- aqueous [Ga(C2F3O2)(H2O)5]²⁺, octahedral, singlet, ligand bound by 1 carboxyl O; ligand, in any protonation state: trifluoroacetate: B3LYP-D4/C-PCM with no outer waters highest harmonic wavenumber 3786 cm-1
- aqueous [Cu(CH2N5)2]⁻, linear, singlet, ligand bound by 2 ring N; ligand, in any protonation state: 5-aminotetrazolate: B3LYP-D4/C-PCM with no outer waters highest harmonic wavenumber 3651 cm-1
- Ru(NCS)(H$_2$O)$_5$²⁺ (aq), octahedral, doublet, ligand bound by 1 N; ligand, in any protonation state: thiocyanate: B3LYP-D4/C-PCM with no outer waters highest harmonic wavenumber 3786 cm-1
- C$_2$H$_7$O$_7$P$_2$(1−) (solvent: water), singlet, closed by a hydrogen bond from an acidic OH to another of its oxygens, protonated at alcohol O and phosphoryl O ×3; ligand, in any protonation state: 1-hydroxyethane-1,1-diphosphonate: B3LYP-D4/C-PCM with no outer waters highest harmonic wavenumber 3748 cm-1
- aqueous [TaF2(OH)4]⁻, octahedral, singlet: B3LYP-D4/C-PCM with no outer waters highest harmonic wavenumber 3833 cm-1
- [AsO$_4$]³⁻ dissolved in water, four-coordinate tetrahedral, total spin 0: B3LYP-D4/C-PCM with no outer waters highest harmonic wavenumber 753 cm-1
- Ce(SO$_4$)$_2$(OH)(H$_2$O)$_5$²⁻ (aq), dodecahedral, doublet, ligand bound by 2 sulfuryl O; ligand, in any protonation state: sulfate: B3LYP-D4/C-PCM with no outer waters highest harmonic wavenumber 3815 cm-1
- aqueous species Al(HP$_2$O$_7$)(OH)(H$_2$O)$_3$⁻, octahedral, singlet, ligand bound by 2 phosphoryl O, protonated at phosphoryl O; ligand, in any protonation state: pyrophosphate: B3LYP-D4/C-PCM with no outer waters highest harmonic wavenumber 3832 cm-1
- aqueous species Cu(SO$_4$)(H$_2$O)$_3$⁻, roughly tetrahedral, singlet, ligand bound by 1 sulfuryl O; ligand, in any protonation state: sulfate: B3LYP-D4/C-PCM with no outer waters highest harmonic wavenumber 3822 cm-1
- aqueous [VOF2(H2O)3]⁺, distorted octahedral, singlet: B3LYP-D4/C-PCM with no outer waters highest harmonic wavenumber 3823 cm-1
- [Pd(OH)$_2$(H$_2$O)$_2$] species in an aqueous medium, square planar, spin multiplicity 1: B3LYP-D4/C-PCM with no outer waters highest harmonic wavenumber 3798 cm-1
- aqueous [Fe(C2O4)2(H2O)2]⁻, octahedral, sextet, ligand bound by 4 carboxyl O; ligand, in any protonation state: oxalate: B3LYP-D4/C-PCM with no outer waters highest harmonic wavenumber 3809 cm-1